Q: What does r2SCAN+rVV10 give for CaTi2O4(001) (Cmcm) on top of Cu(111) (Fm-3m)?
A: The work of separation W_sep is 1.80 J/m^2, the shortest film–substrate distance is 2.82 Å and the ΔΦ (CaTi2O4 relative to Cu) is -2.09 eV.

Q: What does r2SCAN+rVV10 with HSE06 band edges give for Ge(110) (Fd-3m) covered by NaBr(110) (Fm-3m), coincidence cell 3?
A: The hole barrier from NaBr into Ge is -3.66 eV and the electron barrier from Ge into NaBr is 1.01 eV.

Q: What does r2SCAN+rVV10 give for I41/amd Mo2N(001) on P42/mnm FeGa3(001)?
A: The shortest film–substrate distance is 2.04 Å and the interfacial dipole shift is -0.271 eV.

Q: What does r2SCAN+rVV10 give for Pm(0001) (P63/mmc) on top of Ru4Si3(001) (Pnma)?
A: The work of separation W_sep is 3.47 J/m^2, the shortest film–substrate distance is 2.54 Å and the ΔΦ (Pm relative to Ru4Si3) is -1.24 eV.